{"compound": "PtMgAs", "space_group": "F-43m, #216", "system": "neutral magnesium vacancy (V_Mg), 48-atom cell", "method": "r2SCAN", "electronic DOS in a window of about ±0.4 eV centered on the Fermi energy [states/eV per atom]": 0.401}
{"compound": "MgTiIrPt", "space_group": "I-4m2", "method": "PBEsol", "remark": "without LO-TO splitting", "top zone-centre optical mode [cm^-1]": 351}
{"compound": "ZnAg4La", "space_group": "F-43m, #216", "system": "nickel-for-silver substitution (Ni_Ag), 1 in 16", "method": "PBEsol", "electronic DOS in a window of about ±0.4 eV centered on the Fermi energy [states/eV per atom]": 0.490}
{"compound": "CuAgBaSb2", "space_group": "P4/nmm, #129", "system": "neutral antimony vacancy (V_Sb) (4-fold site), 30-atom cell", "method": "r2SCAN", "mean outward relaxation of the nearest neighbours around the defect [Å]": 0.187, "maximum displacement of a host atom from its unrelaxed position [Å]": 0.205}
{"compound": "ReKO4", "space_group": "C2/c, #15", "system": "strontium-for-potassium substitution (Sr_K), 1 in 4", "method": "TASK", "total magnetization of the cell [Bohr magnetons]": 1, "max. atomic spin moment m_s [Bohr magnetons]": 0.313}
{"compound": "(100)-oriented TcCs2Br4I2 surface", "space_group": "I4/mmm, #139", "system": "11.7 Å film", "method": "r2SCAN", "work function [eV]": 5.56}
{"compound": "(100)-oriented Zn5Au2Ir surface", "space_group": "I4/mmm, #139", "system": "6.0 Å film", "method": "SOGGA", "electronic DOS in a window of about ±0.2 eV centered on the Fermi energy [states/eV per atom]": 0.293}
{"compound": "double perovskite NbInSr2O6", "space_group": "P2_1/c, #14", "system": "zirconium-for-niobium substitution (Zr_Nb), 1 in 4", "method": "r2SCAN", "unit cell dimension a [Å]": 5.754, "b lattice parameter [Å]": 5.795, "c [Å]": 9.974, "average distance from the dopant site to its 6 nearest neighbors [Å]": 2.079, "volume change per atom [%]": 1.210}
{"compound": "NiNbAs", "system": "(100) slab, about 9 Å thick, with Sb for the outermost As", "method": "HISS+SOC", "work function [eV]": 4.98}
{"compound": "Mg4La2PtAg", "space_group": "Amm2", "system": "(110) surface, 5.8 Å film", "method": "r²SCAN+D3(BJ)", "work function [eV]": 3.43}
{"compound": "Hg3Sr", "space_group": "P6_3/mmc, #194", "method": "HSE06", "electronic DOS in a window of about ±0.4 eV centered on the Fermi energy [states/eV per atom]": 0.448}
{"compound": "Ag2ThBa2Se5", "space_group": "C2/m, #12", "method": "MS1", "theoretical minimum direct band gap [eV]": 1.672}